First-principles data

| Compound | Symmetry | Theory | ε_1 at 633 nm | Absorptive part ε_2 of the complex permittivity for 633 nm light |
|---|---|---|---|---|
| Ti5Ru | P63/mmc | DFT-r2SCAN | -2.1 | 20 |
| HfTaFe2 | Fm-3m, cubic | DFT-r2SCAN | 8.2 | 25 |
| La2MgNi3Ge4 | P-4m2, tetragonal | DFT-r2SCAN | 2.4 | 13 |
| SrRh6Sb3As | P-6m2, hexagonal | DFT-r2SCAN | 7.5 | 22 |
| La3YMg4 | P4/mmm, tetragonal | DFT-r2SCAN | -9.1 | 18 |
| Au4GaGe | P2/m, monoclinic | DFT-r2SCAN | -16 | 21 |
| VW | Imma, orthorhombic | DFT-r2SCAN | -1.5 | 25 |
| Y2Au2Sn | P4_2/mnm, tetragonal | DFT-r2SCAN | -0.74 | 24 |